{"compound": "ordered Sn₀.₇Si₀.₃", "space_group": "No. 44", "method": "PET-OMAD-S (machine-learned potential)", "formation energy [eV/atom]": 0.16}